Simulation summary

r2SCAN run on LaNb2Os2 [I4/mmm] finished: La 5d electron count per atom (filled states) = 2.1, La 5d-band center vs. E_F (occupied states) = -2.25 eV, La 4f electron count per atom (filled states) = 0.2, La 4f-band center vs. E_F (occupied states) = -1.92 eV, Nb 4d electron count per atom (filled states) = 4.2, Nb 4d-band center vs. E_F (occupied states) = -2.42 eV
r2SCAN run on Y5Al2Sn [I4/mcm] finished: Y 4d electron count per atom (filled states) = 2.0, Y 4d-band center vs. E_F (occupied states) = -1.50 eV, Al 3p electron count per atom (filled states) = 2.5, Al 3p-band center vs. E_F (occupied states) = -1.63 eV, Sn 5s electron count per atom (filled states) = 1.4, Sn 5s-band center vs. E_F (occupied states) = -7.58 eV
r2SCAN run on DyCd2 [P6/mmm] finished: Dy 5d electron count per atom (filled states) = 2.6, Dy 5d-band center vs. E_F (occupied states) = -1.74 eV, Cd 4d electron count per atom (filled states) = 9.9, Cd 4d-band center vs. E_F (occupied states) = -9.05 eV
r2SCAN run on Ti6SnN [R-3m] finished: N 2p electron count per atom (filled states) = 4.2, N 2p-band center vs. E_F (occupied states) = -5.66 eV
r2SCAN run on LaZnGa3 [I4mm] finished: La 5d electron count per atom (filled states) = 2.2, La 5d-band center vs. E_F (occupied states) = -2.67 eV, La 4f electron count per atom (filled states) = 0.2, La 4f-band center vs. E_F (occupied states) = -1.55 eV, Zn 3d electron count per atom (filled states) = 9.9, Zn 3d-band center vs. E_F (occupied states) = -7.91 eV
r2SCAN run on Sr2Pd3ZnAs4 [P-4m2] finished: Pd 4d electron count per atom (filled states) = 9.3, Pd 4d-band center vs. E_F (occupied states) = -3.43 eV, Zn 3d electron count per atom (filled states) = 10, Zn 3d-band center vs. E_F (occupied states) = -7.79 eV, As 4s electron count per atom (filled states) = 1.7, As 4s-band center vs. E_F (occupied states) = -11.29 eV
r2SCAN run on YZrRh [P-62m] finished: Y 4d electron count per atom (filled states) = 2.0, Y 4d-band center vs. E_F (occupied states) = -1.88 eV, Zr 4d electron count per atom (filled states) = 3.0, Zr 4d-band center vs. E_F (occupied states) = -1.90 eV, Rh 4d electron count per atom (filled states) = 8.3, Rh 4d-band center vs. E_F (occupied states) = -2.81 eV
r2SCAN run on Rh3Zn2In2 [C2/m] finished: Rh 4d electron count per atom (filled states) = 8.6, Rh 4d-band center vs. E_F (occupied states) = -2.04 eV, Zn 3d electron count per atom (filled states) = 10, Zn 3d-band center vs. E_F (occupied states) = -7.05 eV, In 5s electron count per atom (filled states) = 1.1, In 5s-band center vs. E_F (occupied states) = -6.32 eV